Calculated properties

A neutral vacant titanium site (VTi) (site 2 of 2) in tetragonal Ti2Co2Cu2GaAl (P-4m2, tetragonal) (32-atom supercell, referenced to the pure elements) was studied in HSE (remark: doubtful: it includes the strain energy of another functional's geometry), where its formation energy E_f equals 1.2 eV.
A neutral Pt vacancy in a sheet of AcPtI (24-atom cell, from the pure elements) was studied in r2SCAN+rVV10, where its formation energy E_f equals 1.7 eV.
Within WC, the neutral copper interstitial (Cu(i)) in monoclinic Ge5Si (C2, monoclinic) (48-site supercell, μ_Si at the Si-rich limit) (remark: doubtful: it includes the strain energy of another functional's geometry) is found to have a formation energy E_f of 0.7 eV.
Within LDA, a neutral native gallium interstitial (Ga(i)) in monoclinic GaBP2 (Pm, monoclinic) (24-atom supercell, referenced to the pure elements) (remark: doubtful: it includes the strain energy of another functional's geometry) is found to have a formation energy E_f of 4.0 eV.
A neutral vacant oxygen site (VO) (site 1 of 2) in cubic SiO2 (Im-3m, cubic) (24-site supercell, μ_Si at the Si-rich limit) was studied in HSE, where its formation energy E_f equals 1.8 eV.
Within HSE, a neutral S vacancy in MgZnS2 (P-4m2) (under +1.5% of biaxial strain in the (001) plane, 32-atom cell, from the pure elements) (remark: doubtful: it includes the strain energy of another functional's geometry) is found to have a formation energy E_f of 4.1 eV.
Within MACE-MPA-0 (machine-learned potential), a neutral native carbon interstitial (C(i)) in rhombohedral Sc8C3O (R-3m, rhombohedral) (48-atom supercell, referenced to the pure elements) is found to have a formation energy E_f of -1.4 eV.
Within r²SCAN, a neutral vacant germanium site (VGe) (site 7 of 8) in orthorhombic Ge8SiC (Imm2, orthorhombic) (50-atom supercell, referenced to the pure elements) is found to have a formation energy E_f of 1.8 eV.
A neutral vacant tellurium site (VTe) in monoclinic K2Cd2STe2 (C2/m, monoclinic) (28-atom supercell, referenced to the pure elements) was studied in r²SCAN, where its formation energy E_f equals 2.4 eV.
Neutral antisite ruthenium on the hafnium sublattice (RuHf) (8-fold site) in tetragonal Hf3Ru4Fe (P4/mmm, tetragonal) (32-atom supercell, referenced to the pure elements) was studied in PET-OMat-S (machine-learned potential), where its formation energy E_f equals 3.1 eV.
Within GGA-PBEsol, a neutral vacant selenium site (VSe) (next to 1 Cd and 3 Zn) in monoclinic Cd2Zn3SSe4 (C2, monoclinic) (40-atom supercell, referenced to the pure elements) (remark: doubtful: this method may have relaxed the cell to another structure than the given one) is found to have a formation energy E_f of 3.1 eV.
Within optB88-vdW, a neutral vacant silicon site (VSi) in orthorhombic MgRhSi2 (Cmcm, orthorhombic) (32-atom supercell, referenced to the pure elements) (remark: doubtful: it includes the strain energy of another functional's geometry) is found to have a formation energy E_f of 1.1 eV.
Within r²SCAN, a neutral vacant sodium site (VNa) (site 2 of 2) in rhombohedral Na2PbMnBr6 (R3, rhombohedral) (30-atom supercell, referenced to the pure elements) is found to have a formation energy E_f of 3.9 eV.
Within HSE, a neutral Y vacancy in Y2Ni4AuAs3 (P-4m2) (30-atom cell, from the pure elements) (remark: doubtful: it includes the strain energy of another functional's geometry) is found to have a formation energy E_f of 4.7 eV.
A neutral vacant molybdenum site (VMo) (site 1 of 4) in rhombohedral Mo4C3 (R3m, rhombohedral) (28-site supercell, μ_Mo at the Mo-rich limit) was studied in HSE (remark: doubtful: it includes the strain energy of another functional's geometry), where its formation energy E_f equals 2.9 eV.
Within vdW-DF, a neutral vacant silver site (VAg) in tetragonal RhAg2In (P4/mmm, tetragonal) (32-atom supercell, referenced to the pure elements) (remark: doubtful: it includes the strain energy of another functional's geometry) is found to have a formation energy E_f of 0.1 eV.
The neutral boron interstitial (B(i)) in tetragonal Ta4CuTe4Se4 (I-4m2, tetragonal) (26-atom supercell, referenced to the pure elements) was studied in r2SCAN+D3(BJ)-ATM+SOC (remark: doubtful: it includes the strain energy of another functional's geometry), where its formation energy E_f equals 1.5 eV.
A neutral vacant titanium site (VTi) (next to 2 C and 4 N) in orthorhombic Ti3NbC2N2 (Cmmm, orthorhombic) (32-atom supercell, referenced to the pure elements) was studied in r2SCAN+SOC (remark: doubtful: it includes the strain energy of another functional's geometry), where its formation energy E_f equals 4.0 eV.
Neutral antisite lanthanum on the scandium sublattice (LaSc) (site 2 of 2) in hexagonal LaYSc6 (P-6m2, hexagonal) (24-atom supercell, referenced to the pure elements) was studied in HSE (remark: doubtful: it includes the strain energy of another functional's geometry), where its formation energy E_f equals 0.0 eV.
A neutral vacant bismuth site (VBi) in tetragonal Ga2PBi (I-42d, tetragonal) (32-atom supercell, referenced to the pure elements) was studied in WC (remark: doubtful: it includes the strain energy of another functional's geometry), where its formation energy E_f equals 2.2 eV.
Neutral antisite aluminum on the copper sublattice (AlCu) in orthorhombic IrCuAl2 (Cmme, orthorhombic) (32-atom supercell, referenced to the pure elements) was studied in HSE (remark: doubtful: it includes the strain energy of another functional's geometry), where its formation energy E_f equals 1.7 eV.
Neutral antisite cobalt on the platinum sublattice (CoPt) in monoclinic CoPtGe2 (P2_1/m, monoclinic) (32-atom supercell, referenced to the pure elements) was studied in GGA-PBEsol, where its formation energy E_f equals 0.8 eV.
A neutral native tin interstitial (Sn(i)) in orthorhombic SnSi5 (Cmc2_1, orthorhombic) (36-site supercell, μ_Sn at the Sn-rich limit) was studied in HSE (remark: doubtful: it includes the strain energy of another functional's geometry), where its formation energy E_f equals 1.7 eV.
A neutral native sulfur interstitial (S(i)) in rhombohedral HfZrCS (R3m, rhombohedral) (28-atom supercell, referenced to the pure elements) was studied in r2SCAN+SOC (remark: doubtful: it includes the strain energy of another functional's geometry), where its formation energy E_f equals 5.8 eV.
A neutral O vacancy (next to 2 Al, 1 V and 1 Zn) in ZnVAlO4 (Imma) (28-atom cell, from the pure elements) was studied in GGA-PBEsol, where its formation energy E_f equals 5.3 eV.
A neutral vacant zinc site (VZn) in tetragonal Pd9AgZn2 (P4/mmm, tetragonal) (48-atom supercell, referenced to the pure elements) was studied in MACE-MPA-0 (machine-learned potential), where its formation energy E_f equals 2.4 eV.
Within optB88-vdW, neutral antisite rhodium on the tin sublattice (RhSn) in trigonal LuRhSn (P31m, trigonal) (27-atom supercell, referenced to the pure elements) (remark: doubtful: it includes the strain energy of another functional's geometry) is found to have a formation energy E_f of 0.9 eV.
Within AM05, a neutral vacant indium site (VIn) (site 1 of 4) in triclinic In4Al3P4As3 (P1, triclinic) (28-atom supercell, referenced to the pure elements) (remark: doubtful: it includes the strain energy of another functional's geometry) is found to have a formation energy E_f of 3.7 eV.
A neutral Sc vacancy in ScTiCu4In2 (P4/mmm) (32-atom cell, from the pure elements) was studied in SevenNet-l3i5 (machine-learned potential), where its formation energy E_f equals 2.3 eV.
A neutral vacant nitrogen site (VN) in monoclinic LaNi2GeN (C2/c, monoclinic) (30-atom supercell, referenced to the pure elements) was studied in GGA-PBEsol, where its formation energy E_f equals 1.5 eV.
Within HSE, a neutral vacant oxygen site (VO) in perovskite LaZrNO2 (40-atom supercell, referenced to the pure elements) is found to have a formation energy E_f of 6.4 eV.
A neutral vacant niobium site (VNb) (site 3 of 3) in monoclinic Nb2TiC3 (C2/m, monoclinic) (36-atom supercell, referenced to the pure elements) was studied in r²SCAN, where its formation energy E_f equals 5.4 eV.